DFT results

Compound	Space group	System	Functional	Result
hafnium nitride chloride	R3̄m	-	optB86b-vdW	total magnetic moment per atom 0.00 Bohr magnetons per atom
PZT 50/50 (001)	P4mm	-	r²SCAN	surface energy γ 0.72 J m⁻²
Sr₃Fe₂O₄Cl₂	I4/mmm	-	r²SCAN	G 44 GPa; modulus of elasticity in tension 110 GPa
Bi2WO6	Pca21	-	HSE06	computed minimum direct band gap 3.30 eV; computed E_g^SOC 3.21 eV
Zn₈Te₇S (331)	F4̄3m	-	r²SCAN	surface energy γ 0.42 J m⁻²
Al₂SbAs	I4̄2d	point defect Mn_Al	r²SCAN+rVV10, against HSE06's band edges	acceptor ionisation energy (E_A − E_V) 0.29 eV; ionization energy of the deepest defect level, measured from the nearer band edge 0.29 eV
MnZr₂₄W₇N₄₈	Cm	-	r²SCAN	G 81 GPa; modulus of elasticity in tension 212 GPa
Mg₂GaPN₄	Pmn2₁	-	r²SCAN+rVV10	DOS effective mass of electrons m_de 0.33 m_e; hole density-of-states effective mass 3.49 m_e; smallest splitting between the lowest and next conduction bands near the conduction band minimum 1.36 eV; electron effective mass in the lightest direction 0.24 m_e; effective electron mass m_n* in the direction of largest mass 0.45 m_e; energy of the lowest opposite-spin conduction state above the conduction band minimum 0.00 eV
Zn2AlAsS2	P3m1	-	r²SCAN	computed E_g 1.78 eV
LaYMn₄Si₄	P4/mmm	-	r²SCAN	bulk modulus K 89 GPa
Sc2TiO5	Cmcm	-	HSE06	computed E_g 4.92 eV
Na2GeO3	Cmc21	start: r²SCAN	GW (G0W0 from r²SCAN)	computed E_g 6.33 eV